Computed values

Zr5Al3N (P63/mcm), (21-31) surface by PBEsol => E_surf 1.98 J/m²
olivine-type CaYGaO4 (Pnma) by HSE06 => computed min. direct gap 5.37 eV